Simulation summary

*RhCl3 → *RhCl2 + *Cl on CH3*-precovered Rh(111), 7.0 CH3* nm⁻² (1.01 nm² cell) was studied in rev-vdW-DF2 (remark: this method missed its lab check on clean surfaces' barriers; the saddle has no imaginary mode on a rigid slab), where its E_a from the adsorbed reactant equals 0.62 eV and its transition-state level on the energy profile, with the gas-phase reactant as zero equals -3.00 eV.

C at the Σ3 (112)[1-10] symmetric tilt grain boundary in fcc Ir (interstitial, 2.76 solute atoms per nm²) was studied in r2SCAN, where its d_min(C-Ir) equals 2.04 Å, its C solute Bader net charge equals -0.58 e and its expansion normal to the boundary relative to the clean boundary equals 0.08 Å.

the reaction Mo(N(CH3)2)4* → Mo(N(CH3)2)3* + N(CH3)2* on Si-terminated tetragonal MoSi2(112) precovered with 4.8 I per nm² (1.65 nm² cell) was studied in r2SCAN+rVV10//rev-vdW-DF2 (remark: the same calculation in rev-vdW-DF2 missed its lab check on clean surfaces' barriers; includes a transfer of charge that depends on the cell, and is probably overstated; the surface itself rearranges; the layer rearranges into a higher form than its reference, and a lower one may exist; only an estimate, as no saddle converged), where its E_a from the adsorbed reactant equals 1.40 eV.

Within PBE0-D3(BJ) on r2SCAN+rVV10 geometries, the reaction Zn-O + HBr → Zn-Br + H-O of one molecule with one Zn-O bond in amorphous-phase InGaZnO4 (at one 2.01 Å bond picked as typical, with the attacked Zn bonded to 4 O, and the leaving O to 2 Zn and 2 In at angles of 107°, 118° and 127° to the bond) (remark: a learned potential made the glass; the molecule falls apart with no barrier) is found to have a computed Γ-point band gap of the product supercell of 3.18 eV.

Si on Zr's site next to Si on Zr's site in monoclinic ZrO2 in P21/c (in its lowest form at each charge) was studied in DD-r2SCAN (remark: not checked against measurements), where its P_min (q = 0), lowest principal value of the elastic dipole tensor P_ij (P > 0 for expansion) equals -26.6 eV, its middle principal value of the elastic dipole tensor P_ij at q = 0 (positive = expands the crystal) equals -12.1 eV and its largest eigenvalue of the defect force-dipole tensor at charge 0 (positive when the defect expands the lattice) equals 3.2 eV.

Within r2SCAN, Co interstitial in a-La2Hf2O7 (charge -1, mean over cells' lowest sites) (remark: a learned potential made the glass) is found to have a Bader charge of Co of -0.16 e and a total magnetisation of 0.0 μ_B.

Within DD-PBE0 on HSE06 geometries, the antimony–selenium complex (Sb_{Si}–Se_{Si}) in c-elemental silicon (charge 0, spin 1/2, about C3v symmetry, nucleus: Si with 4 Si at 2.34 to 2.36 Å, 5.79 Å from the atom with the most spin, mean of 3 alike) (remark: probably depends on the cell's size; the isotropic part lacks core polarization) is found to have a ²⁹Si a_iso of -20.1 MHz and a b(²⁹Si) (A∥ = a + 2b) of -0.46 MHz.

The band of the O-H stretch of OH bonded to Si (2 modes per cell) at the reacting site after the step O-MoOCl3* + H → O-MoOCl2* + HCl (earlier: MoOCl4 binds at O-H and loses Cl as HCl) on SiO2(101) (α-cristobalite, 4.9 single silanols/nm²) (1.6 nm² cell) was studied in rev-vdW-DF2 (remark: the product may have lower forms), where its mean length of the bonds involved in the stretch equals 0.976 Å.

Within HSE06, technetium incorporated on the aluminum sublattice in wurtzite aluminium nitride (charge -1, spin 5/2, about C3v symmetry, nucleus: Tc with 4 N at 2.14 to 2.15 Å, part of the defect and with the most spin) (remark: transition-metal guests' couplings missed their lab check; the orbital term is left out, and may be large) is found to have a smallest-magnitude principal value of the ⁹⁹Tc hyperfine tensor of -250 MHz, a ⁹⁹Tc hyperfine A-tensor eigenvalue with the middle absolute value of -251 MHz, a largest-magnitude principal component of the technetium-99 hyperfine interaction of -251 MHz and a core-polarisation contribution to the ⁹⁹Tc Fermi contact term of -62.6 MHz.

The ligand transfer F* + B(OCH3)3 → OCH3* + BF(OCH3)2, which hands OCH3 to a top Ga atom (originally bonded to 3 F and 2 O) on fluorinated β-phase Ga2O3(010) with 11.6 F per square nanometre (1.37 nm² cell) was studied in ωB97M-V//r2SCAN+rVV10 (remark: r2SCAN+rVV10 missed its lab check on barriers; a higher saddle may lie on the way; a lower path may exist; the saddle may be that of another motion; the surface is metastable, as it has a lower form), where its forward activation barrier starting from the adsorbed reactant equals 1.68 eV, its TS energy relative to separated reactants equals -0.39 eV, its energy barrier of the back reaction from the adsorbed products equals 0.11 eV and its overall barrier height with desorption, max(E_j − E_i) for state j after state i equals 1.91 eV.

Within B3LYP-D4/C-PCM with no outer waters, the uncharged aqueous species [Zr(C5HF6O2)(OH)3(H2O)] (distorted octahedral, singlet, ligand bound by 2 carbonyl O; ligand, in any protonation state: hexafluoroacetylacetonate) is found to have a highest harmonic vibrational frequency of 3848 1/cm.

A B atom (bonded to 3 Cl, and to O of the surface) of intact adsorbed BCl3 on pristine monoclinic HfO2(001) (coverage 0.95 per nm²) was studied in r2SCAN ΔSCF on r2SCAN+rVV10 geometries (remark: not checked against measurements; the surface is metastable, as it has a lower form; at best metastable, as a reacted form is lower; a bond of the surface opens), where its B 1s chemical shift referenced to the boron atom bonded to 3 Cl in the free BCl3 molecule equals -1.32 eV, its B 1s XPS shift due to initial-state effects, relative to B with 3 bonded Cl neighbors in BCl3 vapor equals 0.07 eV and its final-state contribution to the B 1s core-level shift relative to B bonded to 3 Cl in gas-phase BCl3 equals -1.39 eV.

Co (cobalt metal) in P63/mmc (in tension along [10-11], other stresses relaxed) was studied in PBEsol, where its [-12-10] lateral strain at a longitudinal tensile strain of 8.8% equals 3.2 % and its [-12-10] lateral strain at a longitudinal tensile strain of 10% equals 3.2 %.

Within r2SCAN on r2SCAN+rVV10 geometries, an isolated slab of 6 cation layers cleaved from bulk rutile TiO2 (P42/mnm) along the (110) plane (2×1 cell, bare, doped with 2 Al for Ti and 1 O vacancy per 38 Å² cell, dopants in the outermost cation layer) (remark: the same calculation in r2SCAN+rVV10 missed its lab check) is found to have a segregation energy relative to the film center (negative = favorable) of -0.083 eV per Al.

An ordered monolayer of the carboxylic acid C12H24O3 (R-COOH → RCOO* + ½ H2, R = 11-hydroxyundecyl) on clean RuAl(110) surface (3.19 molecules per nm², 2 per cell) was studied in rev-vdW-DF2 (remark: not checked against measurements; r2SCAN+rVV10's magnetism here may be an artefact), where its reaction energy per molecule relative to the uncoated surface and gas-phase molecules (negative = favorable) equals -2.17 eV, its reaction energy per unit area relative to the uncoated surface and gas-phase molecules (negative = favorable) equals -6.9 eV/nm² and its bare-surface work function Φ_0 equals 4.95 eV.

Within PBEsol ΔSCF on r2SCAN geometries, a Mo atom (bonded to 1 H at 1.84 Å and 10 Mo at 2.63 to 3.17 Å; bonded to the added H; 2.0 Å into the electrode from the electrode's outer plane) at interstitial H (3.3 Å into the electrode from the electrode's outer plane) in a stack of Mo(110)/monoclinic HfO2(010)/Mo(110) with an excess of 5.6 O atoms nm⁻² (remark: atoms' shifts narrowly missed their lab check; one small model of the interface) is found to have a Fermi-level-referenced Mo 3d5/2 binding energy (calibrated with one measured line) of 228.14 eV, a Mo 3d core-level shift relative to the mean binding energy inside the defect-free electrode of -0.05 eV, a Mo 3d core-level shift in the initial-state approximation, relative to the average for atoms inside the electrode in the absence of the defect of 0.00 eV and a final-state shift ΔE_final(Mo 3d) from the defect-free electrode-interior average of -0.05 eV.